| Crystal | Symmetry | Case | Theory | Remark | Result |
|---|---|---|---|---|---|
| NO precursor or reactant on a fluorinated monoclinic ZrO2(-111) surface with 18.0 fluorine atoms per nm² | - | adsorbed as the whole molecule, 0.75 per square nanometre | rev-vdW-DF2//r²SCAN+rVV10 | not checked against measurements; the surface is metastable, as it has a lower form | E_ad (negative values indicate attraction to the surface) -0.37 eV |
| Cu/Cu(111), single adatom at an A-type step with alternating Cu and Ta edge atoms | - | - | DFT (PBEsol) | the same calculation in r2SCAN+rVV10 missed its lab check on metal adatoms; the added element's arrangement is assumed | atomic adsorption energy at the ascending step edge, relative to the free atom (negative if bound) -4.041 eV |
| hexagonal La2O3 | - | N_O-N_O pair, global-minimum configuration found for each charge state | HSE06 hybrid DFT | the supercell may bias an open shell's anisotropy; not checked against measurements | rate of change of the formation energy with equibiaxial tensile strain in (001), charge +3, Fermi level at the top of the valence band -11 meV/%; rate of change of the formation energy with uniaxial-stress tensile strain along [100], q = +3, Fermi energy at the valence band edge, lowest value over orientations -40 meV/%; upper limit over orientations of the formation energy vs. tensile strain slope, uniaxial stress along [100], charge +3, Fermi energy at the valence band edge 63 meV/% |
| 1T-HfS2 | P-3m1 | interstitial Cl | r²SCAN+rVV10 with HSE06 band edges | a lower state may be missing; the guest may have taken a host atom's site | highest stable defect charge state 1 e |
| HF attack on a Ge(OH)2F-OGe(OH)3 cluster representing GeO2 with Ge–O bond rupture in aqueous medium | - | associative pathway, 3 additional explicit waters, etchant concentration 1 mol/L | ωB97M-V/SMD//B3LYP-D4 | this method missed its lab check | relative Gibbs energy of intermediate 4 (adduct, 25 °C, separated reactants taken as zero) 15.5 kJ mol⁻¹; Gibbs energy change from the separated reactants to the fifth intermediate (adduct) at 25 °C 14.7 kJ mol⁻¹; G(TS6, Ge-O breaking) − G(separated reactants) at 25 °C 16.9 kJ mol⁻¹; free energy of the product complex with respect to the isolated reactants at 25 °C 0.8 kJ mol⁻¹ |
| interstitial H in a non-crystalline In-Ga-Zn mixed oxide (In:Ga:Zn = 5:1:3 by moles of metal) | - | charge state +1, hydroxyl group, bonds O–Ga 1.88 Å, O–Zn 2.01 Å, O–In 2.49 Å, nearest H···O contact 1.49 Å | r2SCAN meta-GGA | a learned potential made the glass; this method's wavenumbers just missed their lab check | ν_O-H (harmonic) 2371 cm⁻¹; R_O-H 1.035 Å; Bader charge of H 0.63 e |
| gaseous Cu(HCOO) | - | - | ωB97X-D3(BJ) | - | μ 3.30 D |
| vacant Al site on the Al/Rh-terminated (211) facet of RhAl (structure type CsCl) | - | ideal, unreconstructed surface | r2SCAN meta-GGA | not checked against measurements; this ideal face wouldn't be stable in equilibrium | ν_0 along [01-1] from the Vineyard formula 19 THz; ν_imag at the saddle point (magnitude), along [01-1] 4.2 THz |